DFT results

With r2SCAN meta-GGA, we obtain for tetragonal ZnLa2SrO5 (space group I4/mcm) a density of 6.361 g/cm³, a mean nearest-neighbour (NN) spacing of 2.190 Å, a lattice parameter a of 6.840 Å, a lattice parameter c of 11.40 Å and an average distance from Sr to its 10 nearest neighbors of 2.897 Å. Calculations on rhombohedral TlK2PBr6 (space group R-3) with r2SCAN meta-GGA yield a density of 3.631 g/cm³, a mean nearest-neighbour (NN) spacing of 2.800 Å, a lattice parameter a of 7.638 Å, a lattice parameter c of 21.53 Å and an average K-site bond length (6 nearest neighbors) of 3.365 Å. With r2SCAN meta-GGA, we obtain for orthorhombic AlWTaTi (space group Imm2) a density of 11.16 g/cm³, a mean nearest-neighbour (NN) spacing of 2.769 Å and an average distance from Ta to its 8 nearest neighbors of 2.770 Å. With r2SCAN meta-GGA, we obtain for hexagonal Sc2SbS (space group P-6m2) a density of 4.608 g/cm³, a mean nearest-neighbour (NN) spacing of 2.770 Å, a lattice parameter a of 3.890 Å, a lattice parameter c of 6.704 Å and an average S-site bond length (6 nearest neighbors) of 2.736 Å.